{"formula": "amorphous gallium zinc oxide with an atomic Ga:Zn ratio of 2:1", "case": "O atom (bonded to 1 Ga and 3 Zn; 3.16 Å from the defect) at an O vacancy holding two H (charge 0; as two H on metals; the missing O was bonded to 2 Ga and 1 Zn; nearest metals Ga at 2.0 Å, Zn at 2.0 Å, Ga at 2.3 Å, Ga at 3.2 Å and Ga at 3.2 Å)", "xc": "r²SCAN", "remark": "such values missed their lab check; a learned potential made the glass", "C_Q (e²qQ/h) of ¹⁷O [MHz]": 2.71, "electric-field-gradient (EFG) asymmetry η": 0.53}
{"formula": "amorphous indium zinc oxide with an atomic In:Zn ratio of 1:5", "case": "O atom (neighbours Zn at 2.07 Å (which has 4 O), In at 2.11 Å (4 O), In at 2.12 Å (4 O), Zn at 2.23 Å (4 O); 2.32 Å from the defect) at an O vacancy (charge +2; the missing O was bonded to 3 In and 1 Zn; nearest metals In at 2.3 Å, In at 2.4 Å, In at 2.7 Å, Zn at 2.8 Å and Zn at 3.2 Å)", "xc": "LAK on r2SCAN geometries", "remark": "such values missed their lab check; a learned potential made the glass", "C_Q (e²qQ/h) of ¹⁷O [MHz]": 4.29, "electric-field-gradient (EFG) asymmetry η": 0.29}
{"formula": "amorphous In-Ga-Zn oxide (In:Ga:Zn = 3:2:1)", "case": "O atom (bonded to 1 In, 1 Ga and 2 Zn; 3.22 Å from the defect) at interstitial H (charge -1; as a hydroxyl; nearest metals Ga at 2.5 Å, In at 2.6 Å, Zn at 2.6 Å, Zn at 3.0 Å and In at 3.1 Å)", "xc": "r²SCAN", "remark": "such values missed their lab check; a learned potential made the glass; it may ionize in a larger cell; metals trap two of the electrons, and in HSE06 such forms are almost never as stable as charge +1; includes a lasting rearrangement of the glass", "C_Q (e²qQ/h) of ¹⁷O [MHz]": -2.05, "electric-field-gradient (EFG) asymmetry η": 0.61}
{"formula": "amorphous indium gallium oxide with an atomic In:Ga ratio of 2:1", "case": "O atom (bonded to 2 In and 1 Ga; 3.96 Å from the defect) at an O vacancy (charge 0; the missing O was bonded to 2 In and 1 Ga; nearest metals In at 1.7 Å, In at 1.9 Å, Ga at 2.0 Å, In at 3.6 Å and In at 3.8 Å)", "xc": "r²SCAN", "remark": "such values missed their lab check; a learned potential made the glass", "C_Q (e²qQ/h) of ¹⁷O [MHz]": 5.02, "electric-field-gradient (EFG) asymmetry η": 0.10}
{"formula": "amorphous gallium zinc oxide with an atomic Ga:Zn ratio of 5:1", "case": "O atom (bonded to 2 Ga and 1 Zn at 1.88 to 2.01 Å), non-defective cell, melt-quench realization 3", "xc": "r²SCAN", "remark": "such values missed their lab check; a learned potential made the glass; the sign means little, as η is near 1", "C_Q (e²qQ/h) of ¹⁷O [MHz]": -3.24, "electric-field-gradient (EFG) asymmetry η": 0.92}
{"formula": "amorphous indium gallium oxide with an atomic In:Ga ratio of 1:2", "case": "O atom (bonded to 1 In and 2 Ga at 1.86 to 2.09 Å) (the lower in coupling of 2 such), non-defective cell, melt-quench realization 8", "xc": "r²SCAN", "remark": "such values missed their lab check; a learned potential made the glass", "C_Q (e²qQ/h) of ¹⁷O [MHz]": 2.19, "electric-field-gradient (EFG) asymmetry η": 0.78}
{"formula": "amorphous indium zinc oxide with an atomic In:Zn ratio of 1:2", "case": "O atom (bonded to 2 In and 2 Zn; 2.67 Å from the defect) at interstitial H (charge -1; as H on metal; nearest metals Zn at 1.7 Å, In at 2.0 Å, Zn at 2.7 Å, In at 2.8 Å and Zn at 2.9 Å)", "xc": "LAK on r2SCAN geometries", "remark": "such values missed their lab check; a learned potential made the glass; usually not the lowest form at this charge; includes a lasting rearrangement of the glass", "C_Q (e²qQ/h) of ¹⁷O [MHz]": -3.75}
{"formula": "amorphous indium zinc oxide with an atomic In:Zn ratio of 1:1", "case": "O atom (bonded to 2 In and 2 Zn; 2.90 Å from the defect) at an O vacancy (charge 0; the missing O was bonded to 3 In and 1 Zn; nearest metals Zn at 1.6 Å, In at 2.0 Å, In at 2.0 Å, In at 2.9 Å and In at 3.1 Å)", "xc": "HSE06 on r2SCAN geometries", "remark": "such values missed their lab check; a learned potential made the glass", "C_Q (e²qQ/h) of ¹⁷O [MHz]": 2.35}
{"formula": "amorphous-phase Ga2O3", "case": "O atom (bonded to 3 Ga; 3.42 Å from the defect) at interstitial H (charge +1; as a hydroxyl; nearest metals Ga at 2.5 Å, Ga at 2.5 Å, Ga at 2.6 Å, Ga at 2.8 Å and Ga at 2.8 Å)", "xc": "HSE06 on r2SCAN geometries", "remark": "such values missed their lab check; a learned potential made the glass; the sign means little, as η is near 1", "C_Q (e²qQ/h) of ¹⁷O [MHz]": -4.96}
{"formula": "amorphous In-Ga-Zn oxide (In:Ga:Zn = 2:1:3)", "case": "O atom (bonded to 1 Ga and 2 Zn; 3.86 Å from the defect) at interstitial H (charge -1; as H on metal; nearest metals Ga at 1.6 Å, In at 1.9 Å, Zn at 2.7 Å, Zn at 3.0 Å and Ga at 3.2 Å)", "xc": "HSE06 on r2SCAN geometries", "remark": "such values missed their lab check; a learned potential made the glass; usually not the lowest form at this charge", "C_Q (e²qQ/h) of ¹⁷O [MHz]": 3.70}
{"formula": "amorphous indium zinc oxide with an atomic In:Zn ratio of 2:1", "case": "O atom (bonded to 2 In and 2 Zn; 2.95 Å from the defect) at interstitial H (charge -1; as H on metal; nearest metals Zn at 1.7 Å, In at 1.9 Å, In at 2.7 Å, In at 3.1 Å and In at 3.2 Å)", "xc": "r²SCAN", "remark": "such values missed their lab check; a learned potential made the glass; usually not the lowest form at this charge", "C_Q (e²qQ/h) of ¹⁷O [MHz]": 3.14, "electric-field-gradient (EFG) asymmetry η": 0.31}
{"formula": "amorphous indium gallium oxide with an atomic In:Ga ratio of 1:1", "case": "O atom (bonded to 2 In and 1 Ga at 1.93 to 2.12 Å), non-defective cell, melt-quench realization 5", "xc": "r²SCAN", "remark": "such values missed their lab check; a learned potential made the glass", "C_Q (e²qQ/h) of ¹⁷O [MHz]": 2.50, "electric-field-gradient (EFG) asymmetry η": 0.86}